Simulation summary

Q: What does GGA-PBE give for orthorhombic CeRh2Al5 (Immm)?
A: The cell volume per atom is 18.0 Å^3/atom.

Q: What does r2SCAN+U give for Cs2AgCrCl6 (P-3m1)?
A: The maximum local magnetic moment is 2.77 Bohr magnetons, the magnetisation μ0M is 0.00 T and the lowest energy among non-FM spin configurations, referenced to FM is -1 meV per magnetic atom.

Task: estimate the HSEsol result for BaMg4PbSb2 (P4/mmm).
Answer: magnetic moment 0.00 μB/atom

Task: estimate the r²SCAN result for cubic K2Si2O5 (dipotassium disilicate) (I213).
Answer: magnetic moment 0.00 μB/atom

Task: estimate the r²SCAN result for orthorhombic Ce3Co8P6 (Cmmm).
Answer: cell volume per atom 14.1 Å^3/atom

Task: estimate the r²SCAN result for SrLaAl4 (F-43m).
Answer: ρ 4.05 g cm⁻³, formation energy ΔEcp relative to the most competing phases 19 meV atom⁻¹, cohesive energy per atom 3.75 eV per atom and N(EF) 0.52 per eV per atom

Task: estimate the r2SCAN+rVV10 result for tetragonal Rb8(O2)Br6 (I4/mmm).
Answer: magnetic moment 0.00 μB/atom

Q: What does G0W0 from r2SCAN give for YScH2Br4 (Pm)?
A: The calculated Eg,dir − Eg (G0W0, no excitonic effects) is 0.11 eV.